Calculated properties

We ran PET-MAD-S 1.6+D3(BJ) (machine-learned potential) on Cu₂InPSe₄ in I-42m and found that its formation energy is -0.17 eV per atom.
When I₄MgRb₂ in I4/mmm is calculated with LAK, the formation energy is -1.59 eV per atom.
When Al4BSb5 in Imm2 is calculated with PET-OMAD-S (machine-learned potential), the formation energy is 0.05 eV per atom.
We ran PBEsol+D3(BJ) on Mg5S3Te2 in Imm2 and found that its formation energy is -1.18 eV per atom.
We ran HSE06 on CSc₂Sn₂Y₂ in I4/mmm (remark: doubtful: it includes the strain energy of another functional's geometry) and found that its formation energy is -0.99 eV per atom.
When TiIrSi2 in Pmc21 is calculated with optPBE-vdW, the formation energy is -0.45 eV per atom.
We ran mBEEF on CNNbTa in Pmn2₁ (remark: doubtful: it includes the strain energy of another functional's geometry) and found that its formation energy is -0.81 eV per atom.
We ran PET-OMAD-S (machine-learned potential) on I₆InNa₃ in R-3 and found that its formation energy is -1.05 eV per atom.
When AuPt₅ in P4/mmm is calculated with SG4, the formation energy is 0.03 eV per atom.
When Sr4O3 in P-43m is calculated with vdW-DF-C09, the formation energy is -2.45 eV per atom.
When wurtzite GeSi is calculated with PET-MAD-S 1.6 (machine-learned potential), the formation energy is 0.03 eV per atom.
When Cu₂IrTi in P4/mmm is calculated with HSE06 (remark: doubtful: it includes the strain energy of another functional's geometry), the formation energy is -0.30 eV per atom.
We ran optB88-vdW on Al₂FeIr₂PdTi₂ in P-4m2 (remark: doubtful: it includes the strain energy of another functional's geometry) and found that its formation energy is -0.85 eV per atom.
When InTaO4 in P21/c is calculated with PBEsol, the formation energy is -2.38 eV per atom.
When O₃SrTa in Imma is calculated with GAM, the formation energy is -2.38 eV per atom.
We ran LAK on AuNi₂Sr₂ in Immm (remark: doubtful: it includes the strain energy of another functional's geometry) and found that its formation energy is -0.16 eV per atom.